We ran ωB97M-V//ωB97X-D3(BJ) on the gas-phase dissociation Zn(allyl)Me → ZnMe + allyl (remark: not checked against measurements) and found that its 0 K bond dissociation energy is 2.45 eV.

When the gas-phase dissociation AlMe2(SH) → AlMe2 + SH is calculated with CCSD(T)//ωB97X-D3(BJ) (remark: not checked against measurements), the 0 K bond dissociation energy is 4.22 eV.

When the unimolecular decomposition of NHCl2(g) to NHCl(g) and Cl(g) is calculated with CCSD(T)//ωB97X-D3(BJ) (remark: not checked against measurements), the 0 K bond dissociation energy is 1.97 eV.

When the gas-phase dissociation TiCl3(NH2) → TiCl2(NH2) + Cl is calculated with CCSD(T)//ωB97X-D3(BJ) (remark: not checked against measurements; some of this molecule's thresholds have a large triples correction), the 0 K bond dissociation energy is 4.11 eV.